Simulation summary

[r2SCAN+rVV10] HfCp(NMe2)3 adsorbed on bare CoSi2(111), ending in a Si-Co-Si trilayer, coverage 0.91 per nm², intact (remark: not checked against measurements): adsorption energy E_ads (negative = exothermic) = -2.27 eV
[r2SCAN+rVV10] H₂ on Si(111) terminated by one H atom per surface Si atom, coverage 0.87 × 10¹⁴ cm⁻², molecular state (remark: not checked against measurements): adsorption energy E_ads (negative = exothermic) = -0.02 eV
[rev-vdW-DF2] CO adsorbed on bare NiSi(010), in the setting Pnma, whose b is the shortest axis, coverage 0.89 per nm², intact (remark: not checked against measurements; the thin slab distorts; the surface is metastable, as it has a lower form): adsorption energy E_ads (negative = exothermic) = -1.24 eV
[RPA@PBEsol//r2SCAN+rVV10] RuCp2 adsorbed on α-quartz SiO2(0001) with 9.7 geminal silanols per nm², coverage 0.70 × 10¹⁴ cm⁻², molecular state (remark: not checked against measurements): adsorption energy E_ads (negative = exothermic) = -0.36 eV
[HSE06-D3//r2SCAN+rVV10] CF₂ on clean Si₀.₅Ge₀.₅(100), p(2×2) reconstruction with asymmetric (buckled) dimers, coverage 0.82 × 10¹⁴ cm⁻², molecular state (remark: the same calculation in r2SCAN+rVV10 missed its lab check; one random arrangement of the alloy): adsorption energy E_ads (negative = exothermic) = -2.02 eV
[ωB97M-V//r2SCAN+rVV10] SiH₄ on clean MgO(100), coverage 0.71 × 10¹⁴ cm⁻², molecular state (remark: not checked against measurements): adsorption energy E_ads (negative = exothermic) = -0.35 eV
[RPA@PBEsol//r2SCAN+rVV10] H₂O adsorbate on (2×1)-reconstructed diamond(100) terminated by one H per surface dimer atom, coverage 0.99 × 10¹⁴ cm⁻², molecular state (remark: not checked against measurements): adsorption energy E_ads (negative = exothermic) = -0.08 eV
[r2SCAN+rVV10//rev-vdW-DF2] atomic I adsorbed on Si-terminated hexagonal MoSi2(10-11) (remark: the same calculation in rev-vdW-DF2 missed its lab check; the surface itself rearranges): E_ads (negative if bound) = -2.79 eV, formation energy relative to HI(g) and H₂(g) = -1.70 eV